Calculated properties

According to PET-MAD-S 1.6 (machine-learned potential), Ga4AlP4As [R3m] has a heat of formation of -0.54 eV/atom.
At the rev-vdW-DF2 level, CdSnSe2 [P4mm, no. 99] shows a heat of formation of -0.25 eV/atom.